Computed values

r²SCAN+rVV10 gives amorphous HfO2 with 6.7 OH per nm², after adsorbing 6.7 HF per nm² (1.20 nm² cell) (remark: a rebuilt layer, which a real surface needn't reach; from a provisional projection; one patch of a glass that a learned potential made) a back-bond strength as mean ICOHP before modification, Hf–O bonds that stay intact at surface Hf bonding to 1 added F of -4.57 eV and a mean ICOHP per intact Hf–O back bond in the modified surface, surface Hf carrying 1 added F of -4.49 eV.
r²SCAN on HSE06 geometries gives interstitial Ge (Geᵢ) in diamond cubic silicon (space group Fd-3m) (charge +1, spin 1/2, about C3v symmetry, nucleus: Si with 4 Si at 2.35 to 2.38 Å, 5.09 Å from the atom with the most spin) (remark: this charge is never the stable one; probably depends on the cell's size; rough, as it's sensitive to the k-mesh; the isotropic part lacks core polarization) a ²⁹Si isotropic hf coupling (A_xx + A_yy + A_zz)/3 of -24.4 MHz and a ²⁹Si anisotropic hyperfine parameter b (with A∥ = a + 2b) of -3.53 MHz.
r2SCAN gives a Zn atom (with a share of the trapped electrons; neighbours O at 2.00, 2.01 and 2.03 Å; nearest metal Zn at 2.58 Å; 3.85 Å from the defect) at interstitial H (charge -1; as a hydroxyl; nearest metals Zn at 2.5 Å, In at 2.5 Å, Zn at 2.6 Å, Zn at 2.6 Å and In at 2.7 Å) in amorphous In-Ga-Zn-O (In:Ga:Zn = 1:1:4) (remark: not checked against measurements; a learned potential made the glass; it may ionize in a larger cell; metals trap two of the electrons, and in HSE06 such forms are almost never as stable as charge +1; includes a lasting rearrangement of the glass; without the cell's charged background, about 0.2 eV higher per unit of positive charge; with the core hole its sign may differ) an initial-state Zn 1s core-level binding energy shift relative to the Zn average in the defect-free film of 0.73 eV and an initial-state ΔBE(Zn 1s) vs. the same atom without the defect of 0.56 eV.
HSE06 + Boltzmann transport with a constant mean free path gives NaTl (space group Cmcm) (r2SCAN structure, axes c < b < a) (remark: not checked against measurements) an orbital contribution to the transverse MR ratio (3-axis avg., B·λ = 100 T·nm) of 4.6 %, an orbital contribution to the transverse MR ratio (3-axis avg., B·λ = 1000 T·nm) of 88 %, an orbital Δρ_∥/ρ_0 averaged over three axes at Bℓ = 100 T·nm of 2.0 % and an orbital Δρ_∥/ρ_0 averaged over three axes at Bℓ = 1000 T·nm of 25 %.